Compound, Case, Functional, Remark, Result
Mn diffusion along the Σ13 (431)[-111] symmetric tilt grain boundary in fcc Cu, -, GGA-PBEsol, the same calculation in r2SCAN missed its lab check, "vacancy-mediated migration barrier of substitutional Mn on Cu sites along [-111], as an Mn–vacancy pair 1.44 eV; vacancy-mediated migration barrier of substitutional Mn on Cu sites along [2-57], as an Mn–vacancy pair 1.44 eV"
"Mn interface diffusion at the Cu(111) ∥ TaN(0001) CSL interface (WC-type TaN, Ta termination)", "domain-matched at 4:3 surface unit cells, 30° twist, TaN carrying strains of -0.6% and -0.6%", RPBE, the same calculation in r2SCAN missed its lab check; an idealized interface, "vacancy-mediated migration barrier of substitutional Mn on Cu sites along [-101], as an Mn–vacancy pair 0.56 eV; vacancy-mediated migration barrier of substitutional Mn on Cu sites along [1-21], as an Mn–vacancy pair 0.56 eV"